PBE run on Y2LuScO6 (P3m1), +1.5% biaxial strain in the (0001) plane finished: computed band gap = 3.57 eV
rSCAN run on YScIn2N4 (Pmm2), Pmm2 order with 46% unlike pairs finished: computed band gap = 1.70 eV